## Si<sub>2</sub>Ta<sub>3</sub>Ti (Fmm2), ion: Si, by: vacancy, directions: 1
r2SCAN (on a learned potential's structures, which DFT didn't relax again where its forces were small, with any size correction from that potential's own relaxations) results
migration energy for vacancy-mediated Si diffusion along the most favorable pathway: 1.36 eV